- Pd₄La₂Mg₃Li (C222): r2SCAN meta-GGA formation energy per atom -0.6 eV atom⁻¹
- CaMgVI6 (P312): r²SCAN+D3(BJ) net magnetization 0.3 μ_B/atom
- HgZnSn2Sb4 (I-4): PET-OMat-S (machine-learned potential) (remark: without LO-TO splitting) ω_max(Γ) 174 cm-1
- fcc gold, +3% biaxial strain in the (111) plane: DFT (PBEsol) ρ(300 K) 3 micro-ohm cm; vs observed: unstrained Au (fcc, Fm-3m): resistivity 2.2 μΩ cm (293 K)
- Au₂TlRbTe₂ (C2/m): PET-MAD-S 1.6 (machine-learned potential) maximum phonon frequency at Γ (simulation cell) 149.9 cm-1
- AlCoCuTi (F-43m): PET-OMat-S (machine-learned potential) average volume per atom 13 Å³ per atom
- MoNbTiSi₅ (P4/mmm): HSE06 hybrid DFT electronic density of states near the Fermi level (within about 0.2 eV) 0.517 states/eV per atom
- silicon dioxide (SiO₂) (C222₁), +4.5% uniaxial strain along [001], other dimensions held: PBEsol0 (remark: doubtful: the cell's symmetry or starting geometry may have kept it from a lower structure) computed bandgap 8.1 eV; vs observed: unstrained SiO2 (quartz, P3121): band gap 9.0 eV (approximate)
- Cu3S2 (R32): r2SCAN meta-GGA average volume per atom 15 Å³ per atom
- CaCo2GeP (I4mm): r2SCAN meta-GGA formation energy per atom -0.6 eV atom⁻¹
- Mg4InGaAs2N8 (Pm): r2SCAN meta-GGA static k value 9
- Ga2Al3O8 (C2/m), +2% biaxial strain in the (010) plane: HSE06 hybrid DFT electronic density of states near the Fermi level (within about 0.4 eV) 0.308 states/eV per atom, total energy per atom referenced to zero strain 8.815 meV atom⁻¹, average in-plane stress (tensile positive) 7.004 GPa